First-principles data

## W2MoGe2Si4 in I4mm, neutral V(Mo) defect, pure-element reservoirs, 36-atom supercell
PET-OMAD-S (machine-learned potential) results
formation energy: 3.56 eV

## BaNi4Ga6 in P-6m2, neutral V(Ga) defect (11-fold site), pure-element reservoirs, 33-atom supercell
HSE06 results
remark: doubtful: it includes the strain energy of another functional's geometry
formation energy: 2.35 eV